{"compound": "PtIr2", "space_group": "P-3m1", "method": "LDA", "DOS within ~0.2 eV of EF [states/eV per atom]": 1.107, "Fermi velocity averaged over the Fermi surface [10⁵ m/s]": 5.083}
{"compound": "CuRh2", "space_group": "P-3m1", "system": "lattice parameters set to IrRh2 values", "method": "LDA", "DOS within ~0.2 eV of EF [states/eV per atom]": 1.210, "Fermi velocity averaged over the Fermi surface [10⁵ m/s]": 3.672}
{"compound": "BaRuP", "space_group": "P4/nmm", "method": "SCAN", "DOS within ~0.2 eV of EF [states/eV per atom]": 0.570}
{"compound": "HfGe3Zr4N2", "space_group": "Fmmm", "method": "rev-vdW-DF2", "DOS within ~0.2 eV of EF [states/eV per atom]": 0.686}
{"compound": "SrCo2Ge2", "space_group": "I4/mmm", "method": "LDA", "DOS within ~0.2 eV of EF [states/eV per atom]": 0.518}
{"compound": "Au2In", "space_group": "I4/mmm", "system": "lattice parameters set to Au2Al values", "method": "mBEEF", "DOS within ~0.2 eV of EF [states/eV per atom]": 0.232, "Fermi velocity averaged over the Fermi surface [10⁵ m/s]": 12.68}
{"compound": "Au", "space_group": "Im-3m", "method": "WC", "DOS within ~0.2 eV of EF [states/eV per atom]": 0.287, "Fermi velocity averaged over the Fermi surface [10⁵ m/s]": 13.79}
{"compound": "YCo2BSi", "space_group": "I4mm", "method": "PBEsol", "DOS within ~0.2 eV of EF [states/eV per atom]": 0.429, "Voigt–Reuss–Hill shear modulus [GPa]": 115.3, "Hill Young's modulus EH [GPa]": 279.0, "single-crystal elastic constant C11 [GPa]": 323.0, "single-crystal elastic constant C12 [GPa]": 120.1, "single-crystal elastic constant C13 [GPa]": 104.0}
{"compound": "CaYSe2", "space_group": "P4/mmm", "method": "LDA", "DOS within ~0.2 eV of EF [states/eV per atom]": 0.300, "Fermi velocity averaged over the Fermi surface [10⁵ m/s]": 7.922}
{"compound": "MgScInGa", "space_group": "Pmmm", "method": "AM05", "DOS within ~0.2 eV of EF [states/eV per atom]": 0.318, "Fermi velocity averaged over the Fermi surface [10⁵ m/s]": 7.487}
{"compound": "TaRh2Zn", "space_group": "I4/mmm", "method": "SCAN+rVV10", "DOS within ~0.2 eV of EF [states/eV per atom]": 0.279, "Fermi velocity averaged over the Fermi surface [10⁵ m/s]": 7.079}
{"compound": "BaMg2AgGa", "space_group": "I4mm", "system": "lattice parameters set to BaMg2InGa values", "method": "AM05", "DOS within ~0.2 eV of EF [states/eV per atom]": 0.886}
{"compound": "Ti2NiSi", "space_group": "P4/mmm", "system": "lattice parameters set to V2NiSi values", "method": "r²SCAN", "DOS within ~0.2 eV of EF [states/eV per atom]": 0.826, "Fermi velocity averaged over the Fermi surface [10⁵ m/s]": 3.808, "largest atomic spin magnetic moment [μ_B]": 0.000}
{"compound": "Zr2Mo", "space_group": "P-3m1", "system": "lattice parameters set to Ta2Mo values", "method": "LDA", "DOS within ~0.2 eV of EF [states/eV per atom]": 1.283}
{"compound": "RuNi", "space_group": "R-3m", "method": "PBEsol+SOC", "DOS within ~0.2 eV of EF [states/eV per atom]": 1.367}
{"compound": "Ru3Si2", "space_group": "P-3m1", "method": "HSE06", "DOS within ~0.2 eV of EF [states/eV per atom]": 0.814}